First-principles data

trigonal Al1 Cu2 Ga1 O4 (#164), at 300 K / DFT (r2SCAN) / cubic forces at classical thermal displacements percent of harmonic: 16 / four phonon percent of heat carrying phonons scattering: 9 / tunnelling percent of conductivity: 1
monoclinic silver fluorophosphate (Ag2PO3F) (#15), holes / HSE06 with spin–orbit coupling (remark: The holes are so heavy that they may hop rather than move in bands, which the calculation assumes) / Seebeck coefficient at 300 K (doping 1e+18 per cm³): 749 μV/K / Seebeck coefficient at 300 K (doping 1e+19 per cm³): 551 μV/K / Seebeck coefficient at 300 K (doping 1e+20 per cm³): 353 μV/K / Seebeck coefficient at 300 K (doping 1e+21 per cm³): 159 μV/K
spinel cadmium dichromium tetraoxide, at 600 K / r2SCAN+U / lattice thermal conductivity: 9.9 W/(m K) / isotopically pure lattice thermal conductivity: 10 W/(m K) / lattice thermal conductivity in 100 nm grains: 7.0 W/(m K) / lattice thermal diffusivity: 3.0 mm²/s / isochoric heat capacity: 3.33 MJ/(m³ K) / heat capacity weighted anharmonic linewidth percent of frequency: 1.6
triclinic F6 Fe1 Ge1 (#2), at 300 K / r2SCAN+U / frequency below which heat is carried in 100 nm grains (50%): 68 cm-1 / frequency below which heat is carried in 100 nm grains (90%): 310 cm-1
Li7Sn2 (Cmmm), electrons / HSE06 with spin–orbit coupling / Seebeck coefficient at 600 K (doping 1e+18 per cm³): -11 μV/K / Seebeck coefficient at 600 K (doping 1e+19 per cm³): -11 μV/K / Seebeck coefficient at 600 K (doping 1e+20 per cm³): -11 μV/K / Seebeck coefficient at 600 K (doping 1e+21 per cm³): -7 μV/K
orthorhombic Ca1 La1 Pt2 (#38) / PBEsol with spin–orbit coupling / resistivity at 300 K (a): 19 μΩ cm / resistivity at 300 K (b): 20 μΩ cm / resistivity at 300 K (c): 26 μΩ cm
hexagonal Ga1 O3 Sc1 (#185) / DFT (r2SCAN) / static permittivity: 14.8
hexagonal Al3 Pd2 Sm1 (#191) / DFT (r2SCAN) / root mean square Fermi speed: 0.72 ×10⁶ m/s / coupling weighted logarithmic mean phonon energy: 16 meV / coupling weighted root mean square phonon energy: 20 meV / lambda times mean square phonon energy: 170 meV² / phonon energy below which half of lambda lies: 14 meV / highest phonon energy: 55 meV